At the MACE-MPA-0 (machine-learned potential) level, ZrTe3 (space group P4/mmm) shows a shear modulus (Hill average) of 11.23 GPa, a Young's modulus (Hill average) of 31.88 GPa, an elastic constant C11 of 85.08 GPa, an elastic constant C12 of 79.36 GPa, an elastic constant C13 of 36.46 GPa and an elastic constant C33 of 117.2 GPa.
At the r²SCAN level, Cu2HgIn2Se5 (space group Cm) shows a shear modulus (Hill average) of 20.77 GPa, a Young's modulus (Hill average) of 55.71 GPa, a Poisson's ratio (Hill average) of 0.341, a longitudinal speed of sound in a polycrystal of 3.727 km/s, a transverse speed of sound in a polycrystal of 1.831 km/s and an elastic Debye temperature of 207.9 K.
At the GGA-PBEsol level, Y2CoCrO6 (space group R-3) shows a shear modulus (Hill average) of 82.30 GPa, a Young's modulus (Hill average) of 218.2 GPa, an elastic constant C11 of 356.8 GPa, an elastic constant C12 of 188.2 GPa, an elastic constant C13 of 135.7 GPa and an elastic constant C33 of 277.0 GPa.
According to PET-OMat-S (machine-learned potential), Pu2InGe (space group P4/mmm) (remark: not the ground state) has a shear modulus (Hill average) of 20.50 GPa, a Young's modulus (Hill average) of 54.39 GPa, an elastic constant C11 of 80.88 GPa, an elastic constant C12 of 19.85 GPa, an elastic constant C13 of 47.91 GPa and an elastic constant C33 of 94.93 GPa.
At the optPBE-vdW level, LaOsSbO6 (space group P312, trigonal) shows a shear modulus (Hill average) of 49.64 GPa, a Young's modulus (Hill average) of 131.7 GPa, an elastic constant C11 of 222.2 GPa, an elastic constant C12 of 116.5 GPa, an elastic constant C13 of 89.53 GPa and an elastic constant C33 of 143.5 GPa.
At the SevenNet-l3i5 (machine-learned potential) level, Ni2Cu3 (space group Immm) shows a shear modulus (Hill average) of 60.55 GPa, a Young's modulus (Hill average) of 163.7 GPa, a Poisson's ratio (Hill average) of 0.352, a longitudinal speed of sound in a polycrystal of 5.383 km/s, a transverse speed of sound in a polycrystal of 2.575 km/s and an elastic Debye temperature of 385.3 K.
At the SevenNet-l3i5 (machine-learned potential) level, ordered Mg0.4Hg0.2Zn0.4Se (space group R3m, rhombohedral) shows a shear modulus (Hill average) of 17.43 GPa, a Young's modulus (Hill average) of 46.53 GPa, an elastic constant C11 of 73.39 GPa, an elastic constant C12 of 34.36 GPa, an elastic constant C13 of 30.47 GPa and an elastic constant C33 of 83.99 GPa.
At the PET-OMat-S (machine-learned potential) level, titanium phosphide (Ti7P3) (space group P63mc, hexagonal) shows a shear modulus (Hill average) of 71.34 GPa, a Young's modulus (Hill average) of 182.8 GPa, an elastic constant C11 of 241.2 GPa, an elastic constant C12 of 109.6 GPa, an elastic constant C13 of 78.57 GPa and an elastic constant C33 of 237.7 GPa.
According to MACE-MPA-0 (machine-learned potential), ordered In0.5Ga0.5BN2 (space group P3m1, trigonal) has a shear modulus (Hill average) of 68.67 GPa, a Young's modulus (Hill average) of 186.5 GPa, an elastic constant C11 of 307.5 GPa, an elastic constant C12 of 146.4 GPa, an elastic constant C13 of 143.6 GPa and an elastic constant C33 of 536.3 GPa.
At the PET-OMat-S+D3(BJ) (machine-learned potential) level, molybdenum vanadium rhenium sulfide (Mo2VReS8) (space group Imm2, orthorhombic) shows a shear modulus (Hill average) of 37.92 GPa, a Young's modulus (Hill average) of 92.81 GPa and a Poisson's ratio (Hill average) of 0.224.
At the SevenNet-l3i5 (machine-learned potential) level, intermetallic W5Mo4Fe (space group P4/mmm, tetragonal) shows a shear modulus (Hill average) of 62.68 GPa, a Young's modulus (Hill average) of 174.2 GPa, an elastic constant C11 of 348.0 GPa, an elastic constant C12 of 225.0 GPa, an elastic constant C13 of 219.4 GPa and an elastic constant C33 of 348.0 GPa.
At the SevenNet-0 (machine-learned potential) level, Cs2IrCl2Br4 (space group I4/mmm, tetragonal) shows a shear modulus (Hill average) of 2.95 GPa, a Young's modulus (Hill average) of 8.06 GPa, an elastic constant C11 of 14.80 GPa, an elastic constant C12 of 6.51 GPa, an elastic constant C13 of 8.19 GPa and an elastic constant C33 of 13.30 GPa.
According to PET-OMat-S (machine-learned potential), yttrium indium lead oxide (YInPb2O7) (space group Imma, orthorhombic) has a shear modulus (Hill average) of 54.54 GPa, a Young's modulus (Hill average) of 143.9 GPa, a Poisson's ratio (Hill average) of 0.319, a longitudinal speed of sound in a polycrystal of 5.106 km/s, a transverse speed of sound in a polycrystal of 2.632 km/s and an elastic Debye temperature of 364.1 K.
According to SevenNet-l3i5 (machine-learned potential), intermetallic PdNi2In (space group I-4m2, tetragonal) has a shear modulus (Hill average) of 34.16 GPa, a Young's modulus (Hill average) of 94.70 GPa, an elastic constant C11 of 164.8 GPa, an elastic constant C12 of 124.5 GPa, an elastic constant C13 of 128.7 GPa and an elastic constant C33 of 155.5 GPa.
According to GGA-PBEsol, MgGeS2 (space group P4/mmm, tetragonal) has a shear modulus (Hill average) of 49.66 GPa, a Young's modulus (Hill average) of 122.1 GPa, an elastic constant C11 of 140.7 GPa, an elastic constant C12 of 61.29 GPa, an elastic constant C13 of 23.91 GPa and an elastic constant C33 of 176.5 GPa.
At the SevenNet-l3i5 (machine-learned potential) level, ordered MgS0.25Se0.25Te0.5 (space group P-4m2, tetragonal) shows a shear modulus (Hill average) of 15.38 GPa, a Young's modulus (Hill average) of 40.61 GPa, an elastic constant C11 of 65.20 GPa, an elastic constant C12 of 20.90 GPa, an elastic constant C13 of 30.92 GPa and an elastic constant C33 of 44.57 GPa.
According to r2SCAN+D3(BJ), ordered HfNBr0.5I0.5 (space group Pmm2, orthorhombic) has a shear modulus (Hill average) of 31.77 GPa, a Young's modulus (Hill average) of 77.04 GPa and a Poisson's ratio (Hill average) of 0.212.
At the PET-MAD-S 1.6 (machine-learned potential) level, ordered Pt2CuIn0.5Ga0.5 (space group P4/mmm, tetragonal) shows a shear modulus (Hill average) of 59.00 GPa, a Young's modulus (Hill average) of 158.8 GPa, an elastic constant C11 of 267.0 GPa, an elastic constant C12 of 119.4 GPa, an elastic constant C13 of 145.0 GPa and an elastic constant C33 of 199.8 GPa.
At the PET-MAD-S 1.6 (machine-learned potential) level, ordered HfTe0.25Se0.75 (space group P1, triclinic) shows a shear modulus (Hill average) of 56.05 GPa, a Young's modulus (Hill average) of 145.3 GPa, a highest zone-centre vibration of the computed cell of 222.2 cm⁻¹, an energy relative to the C2 order of -5.744 meV/atom, a Poisson's ratio (Hill average) of 0.297 and a longitudinal speed of sound in a polycrystal of 4.204 km/s.
At the SevenNet-l3i5 (machine-learned potential) level, scandium zirconium titanium germanide (ScZr4TiGe4) (space group P4/m, tetragonal) shows a shear modulus (Hill average) of 46.21 GPa, a Young's modulus (Hill average) of 123.2 GPa, an elastic constant C11 of 179.4 GPa, an elastic constant C12 of 93.82 GPa, an elastic constant C13 of 95.65 GPa and an elastic constant C33 of 174.2 GPa.
According to vdW-DF3-opt1, lithium aluminum sulfide (LiAlS2) (space group I-42d, tetragonal) has a shear modulus (Hill average) of 22.27 GPa, a Young's modulus (Hill average) of 58.05 GPa, an elastic constant C11 of 69.25 GPa, an elastic constant C12 of 32.27 GPa and an elastic constant C13 of 43.89 GPa.
According to HSEsol, LaCr2AlO6 (space group R3) (remark: not the ground state) has a shear modulus (Hill average) of 105.7 GPa, a Young's modulus (Hill average) of 271.9 GPa, an elastic constant C11 of 370.3 GPa, an elastic constant C12 of 151.7 GPa, an elastic constant C13 of 134.6 GPa and an elastic constant C33 of 328.1 GPa.
According to GGA-PBEsol, Mg2VO3 (space group Immm) has a shear modulus (Hill average) of 120.4 GPa, a Young's modulus (Hill average) of 293.9 GPa, a largest spin moment on one atom of 2.299 μB, a Poisson's ratio (Hill average) of 0.220, a longitudinal speed of sound in a polycrystal of 8.762 km/s and a transverse speed of sound in a polycrystal of 5.247 km/s.
At the PET-OMat-S+D3(BJ) (machine-learned potential) level, Cs2NaInClF5 (space group I4mm, tetragonal) shows a shear modulus (Hill average) of 13.63 GPa, a Young's modulus (Hill average) of 35.45 GPa, an elastic constant C11 of 64.06 GPa, an elastic constant C12 of 6.68 GPa, an elastic constant C13 of 15.36 GPa and an elastic constant C33 of 64.02 GPa.
According to rVV10, C10H8BI2N2 (space group P-1, triclinic) has a shear modulus (Hill average) of 4.93 GPa, a Young's modulus (Hill average) of 13.11 GPa and a Poisson's ratio (Hill average) of 0.330.
According to PET-OMAD-S (machine-learned potential), intermetallic Pd5Au (space group P4/mmm, tetragonal) has a shear modulus (Hill average) of 38.02 GPa, a Young's modulus (Hill average) of 106.9 GPa, an elastic constant C11 of 253.6 GPa, an elastic constant C12 of 136.2 GPa, an elastic constant C13 of 178.4 GPa and an elastic constant C33 of 215.4 GPa.
According to MACE-MPA-0+D3(BJ) (machine-learned potential), In6TeSe2S3 (space group P3m1) has a shear modulus (Hill average) of 13.45 GPa, a Young's modulus (Hill average) of 34.33 GPa, an elastic constant C11 of 66.19 GPa, an elastic constant C12 of 24.87 GPa, an elastic constant C13 of 8.91 GPa and an elastic constant C33 of 32.77 GPa.
At the GGA-PBEsol level, Cu4CdHgBr8 (space group Amm2) shows a shear modulus (Hill average) of 7.50 GPa, a Young's modulus (Hill average) of 19.97 GPa, a median energy of the optical transitions of 4.156 eV, a Poisson's ratio (Hill average) of 0.331 and a longitudinal speed of sound in a polycrystal of 2.335 km/s.
At the MACE-MPA-0 (machine-learned potential) level, intermetallic PdAg (space group Pmmn, orthorhombic) shows a shear modulus (Hill average) of 40.33 GPa, a Young's modulus (Hill average) of 108.4 GPa, a Poisson's ratio (Hill average) of 0.344, a longitudinal speed of sound in a polycrystal of 3.981 km/s, a transverse speed of sound in a polycrystal of 1.940 km/s and an elastic Debye temperature of 254.4 K.
According to PET-OMat-S (machine-learned potential), barium zinc silicide (BaZn2Si) (space group P63/mmc, hexagonal) has a shear modulus (Hill average) of 11.18 GPa, a Young's modulus (Hill average) of 30.56 GPa, an energy relative to the R3m structure of 19.89 meV/atom, a Poisson's ratio (Hill average) of 0.366, a longitudinal speed of sound in a polycrystal of 3.232 km/s and a transverse speed of sound in a polycrystal of 1.484 km/s.
According to r2SCAN+D3(BJ), C6H8Tl2O4 (space group P-1, triclinic) has a shear modulus (Hill average) of 7.79 GPa, a Young's modulus (Hill average) of 21.34 GPa and a Poisson's ratio (Hill average) of 0.370.
At the PET-OMat-S (machine-learned potential) level, manganese iron nitride (MnFe3N4) (space group P-43m, cubic) shows a shear modulus (Hill average) of 50.40 GPa, a Young's modulus (Hill average) of 141.7 GPa, an elastic constant C11 of 290.0 GPa, an elastic constant C12 of 229.0 GPa, an elastic constant C44 of 70.53 GPa and a Poisson's ratio (Hill average) of 0.405.